{"compound": "a-Al2O3 with an OH site density of 7.2 sites/nm²", "system": "tetrakis(dimethylamido)molybdenum adsorbed on a full inhibitor layer of aniline (bound by aniline + OH* → C6H6N* + H2O; 4.5 per nm²), supercell area 1.11 nm², p_gas = 10 Pa", "method": "transition-state theory on HSE06-D3(BJ)//r2SCAN+rVV10", "remark": "not checked against measurements; one patch of a glass that a learned potential made; the slab has a lower form; with estimated vibrations", "log10 of the equilibrium fractional coverage by the intact molecule, ignoring reactions (250 °C)": -8.8}
{"compound": "single-silanol-terminated (101) surface of α-cristobalite SiO2 with a hydroxyl density of 4.9 nm⁻²", "system": "etch step (*O)2SiF2 + CH2F2(g) → (*O)SiF3 + *OCH2F (CH2F2 breaking the Si-O back bond; once the site has reacted with 1 HF), 1.63 nm² surface cell", "method": "transition-state theory on r2SCAN+rVV10", "remark": "this method missed its lab check on barriers", "log10 of the rate of crossing the barrier in s⁻¹ (from the gas at 1 Torr, per free site, 25 °C)": -31.5, "log10 of the rate of crossing the barrier in s⁻¹ (from the gas at 1 Torr, per free site, 250 °C)": -17.4, "log10 of the rate of crossing the barrier in s⁻¹ (from the gas at 1 Torr, per free site, 600 °C)": -9.7, "log10 of the rate constant of crossing the barrier in s⁻¹ (from the adsorbed state, 25 °C)": -26.2, "log10 of the rate constant of crossing the barrier in s⁻¹ (from the adsorbed state, 250 °C)": -10.1, "log10 of the rate constant of crossing the barrier in s⁻¹ (from the adsorbed state, 600 °C)": -1.4}
{"compound": "HfO2 (amorphous, 6.7 surface OH per nm²)", "system": "N atom (bonded to 2 C and Hf; accepting an H bond from O) of intact adsorbed HfCp(NMe2)3, surface concentration Γ = 0.84 nm⁻²", "method": "PBEsol ΔSCF on r2SCAN+rVV10 geometries", "remark": "its lab check passed, but had no case like this; one small patch, and a learned potential made the glass; at best metastable, as a reacted form is lower; a bond of the surface opens", "core-level N 1s binding energy (from the vacuum level of the adsorbate-free surface, calibrated to one measured line) [eV]": 402.75}
{"compound": "clean Mo(110) surface", "system": "reaction Mo(NMe2)4 → C8H23MoN4* + H* (by C-H scission; Mo(NMe2)4 = tetrakis(dimethylamido)molybdenum) at a full inhibitor layer of acetic acid (bound by AcOH → C2H3O* + O* + ½ H2; 3.9 per nm²), supercell area 1.54 nm², p_gas = 10 Pa", "method": "transition-state theory on r2SCAN+rVV10", "remark": "not checked against measurements; an unconfirmed saddle; the adsorbed precursor is ionized, so this holds only at about one per cell; with estimated vibrations", "Arrhenius activation energy of the reaction from the adsorbed state (250 °C) [eV]": 1.14, "log10 of the prefactor of the reaction from the adsorbed state in s⁻¹ (250 °C)": 9.4, "log10 of the rate constant of the reaction from the adsorbed state in s⁻¹ (250 °C)": -1.5}